Y₂Au₂Sn (space group P4₂/mnm) | r²SCAN | magnetization M 0.00 Bohr magnetons per atom
BaAl₂Si₂ (space group I4/mmm) | PBEsol | magnetization M 0.00 Bohr magnetons per atom
LaUN₂ (space group R-3m) | r²SCAN | magnetization M 0.00 Bohr magnetons per atom
Sc3Ti2Pt3 (space group P63/mcm) | r²SCAN | magnetization M 0.28 Bohr magnetons per atom
CoCrO(AsO₄) (space group C2/c) | r2SCAN+U | magnetization M 0.00 Bohr magnetons per atom
Sr2NF (space group R-3m) | r²SCAN | magnetization M 0.00 Bohr magnetons per atom
MgPtO₂(OH)₂ (space group Pm) | HSE06+D3 | magnetization M 0.00 Bohr magnetons per atom
α-HfNI | r2SCAN+D3 | magnetization M 0.00 Bohr magnetons per atom
ScVH₄ (space group P4/mmm) | r²SCAN (remark: the magnetic order is undecided) | magnetization M 0.00 Bohr magnetons per atom
YNi₂O₆ (space group P-31m) | r²SCAN | magnetization M 0.11 Bohr magnetons per atom
Na4Mn2(P2O7)F6 (space group P2/c) | r2SCAN+U (remark: the magnetic order is undecided) | magnetization M 0.00 Bohr magnetons per atom
Ba₂LuNbO₆ (space group R-3) | HSE06 | magnetization M 0.00 Bohr magnetons per atom
MnNbO₄ (space group C2/m) | r²SCAN | magnetization M 0.00 Bohr magnetons per atom
Ca₂NiCoN₂ (space group Pmmm) | r²SCAN | magnetization M 0.00 Bohr magnetons per atom
La2HSe2Cl (space group Ibam) | PBE | magnetization M 0.00 Bohr magnetons per atom
YbPtGa2 (space group Cmcm) | PBE | magnetization M 0.00 Bohr magnetons per atom
Dy₂B₄O₉ (space group P-1) | HSE06 (remark: 4f moments left out) | magnetization M 0.00 Bohr magnetons per atom
Na₂HgCl₄ (space group Imma) | r²SCAN | magnetization M 0.00 Bohr magnetons per atom
Cs3Co2Fe3O10 (space group P21212) | r2SCAN+U | magnetization M 0.00 Bohr magnetons per atom
CsTlAg2Se2 (space group P-3m1) | r2SCAN+rVV10 | magnetization M 0.00 Bohr magnetons per atom
CaAuSi (space group P-6m2) | r²SCAN | magnetization M 0.00 Bohr magnetons per atom
Pd₅SbP (space group P4/mmm) | r²SCAN | magnetization M 0.00 Bohr magnetons per atom
CuZr3S6 (space group P1) | r²SCAN | magnetization M 0.00 Bohr magnetons per atom
AuO (space group I4₁/a) | r2SCAN+rVV10 | magnetization M 0.00 Bohr magnetons per atom